[PBEsol ΔSCF on HSE06 geometries] nitrided SiO2 on the polar faces of 4H-SiC, C atom (bonded to 4 Si at 1.86 to 1.92 Å; 2.4 Å from the defect's centre; 3.3 Å into the 4H-SiC from the interface at the C face (000-1) of 4H-SiC) at interstitial H (charge -1; 2.1 Å into the 4H-SiC from the interface at the C face (000-1) of 4H-SiC) in a stack (remark: atoms' shifts narrowly missed their lab check; one small model of the interface): defect-induced shift in the C 1s binding energy of the same atom = -0.65 eV, C 1s core-level shift in the initial-state approximation, with respect to the same atom in the absence of the defect = -0.69 eV, final-state contribution to the C 1s core-level shift relative to the same atom without the defect = 0.04 eV